Simulation summary

Formula, Symmetry, System, Theory, Remark, Result
ordered W0.5Mo0.5, "Cmmm, no. 65", "-3.6% biaxial strain in (001), no Poisson relaxation", GGA-PBE, -, lowest optical phonon at the zone centre (negative if imaginary) 154.5 cm⁻¹
AlMn, "Pm-3m, no. 221", sheared by +1.5% between the [110] and [001] axes, GGA-PBE, -, magnetic moment 0.92 μB per atom
InSn, P63/mmc, -, GGA-PBEsol, doubtful, mean Fermi velocity 10.81 10⁵ m/s
NbTaC, "P2/m, no. 10", -, WC, doubtful: it includes the strain energy of another functional's geometry, energy relative to the Pm order 1.517 meV/atom